Calculated properties

the gas-phase dissociation Sc(SiH3)Cl2 → ScCl2 + SiH3 by r2SCAN-D4//ωB97X-D3(BJ) (remark: not checked against measurements) → bond strength (BDE, 0 K) 2.32 eV
vapor-phase elimination of atomic I from SbI<sub>2</sub> to give SbI by B2GP-PLYP-D3(BJ)//ωB97X-D3(BJ) (remark: not checked against measurements) → bond strength (BDE, 0 K) 2.06 eV
the gas-phase dissociation SnH3(CF3) → SnH2(CF3) + H by ωB97M-V//ωB97X-D3(BJ) (remark: not checked against measurements) → bond strength (BDE, 0 K) 3.22 eV
gas-phase dissociation ZnMe(OSiH3) → ZnMe + SiH3O by CCSD(T)//ωB97X-D3(BJ) (remark: not checked against measurements) → bond strength (BDE, 0 K) 4.90 eV
gas-phase dissociation Ta(tBu)F4 → Ta(tBu)F3 + F by B2GP-PLYP-D3(BJ)//ωB97X-D3(BJ) (remark: not checked against measurements) → bond strength (BDE, 0 K) 6.13 eV
gas-phase dissociation ZrCp(OH) → Zr(OH) + Cp by B2GP-PLYP-D3(BJ)//ωB97X-D3(BJ) (remark: not checked against measurements; spin-contaminated) → bond strength (BDE, 0 K) 4.75 eV
gas-phase dissociation GaMe2(OtBu) → GaMe2 + OtBu by B2GP-PLYP-D3(BJ)//ωB97X-D3(BJ) (remark: not checked against measurements) → bond strength (BDE, 0 K) 4.23 eV
loss of CO from Ir(CO)<sub>2</sub>(NO) to give Ir(CO)(NO) in the gas phase by CCSD(T)//ωB97X-D3(BJ) (remark: not checked against measurements; some of this molecule's thresholds have a large triples correction) → bond strength (BDE, 0 K) 1.42 eV
the gas-phase dissociation Si(CH2SiMe3)Cl3 → Si(CH2SiMe3)Cl2 + Cl by B2GP-PLYP-D3(BJ)//ωB97X-D3(BJ) (remark: not checked against measurements) → bond strength (BDE, 0 K) 4.71 eV
vapor-phase elimination of atomic Cl from MoF<sub>4</sub>Cl to give MoF<sub>4</sub> by r2SCAN-D4//ωB97X-D3(BJ) (remark: not checked against measurements) → bond strength (BDE, 0 K) 3.01 eV
vapor-phase elimination of atomic F from GeF<sub>2</sub>(OH)<sub>2</sub> to give GeF(OH)<sub>2</sub> by CCSD(T)//ωB97X-D3(BJ) (remark: not checked against measurements) → bond strength (BDE, 0 K) 5.55 eV
vapor-phase elimination of atomic F from GaFBr<sub>2</sub> to give GaBr<sub>2</sub> by CCSD(T)//ωB97X-D3(BJ) (remark: not checked against measurements) → bond strength (BDE, 0 K) 5.22 eV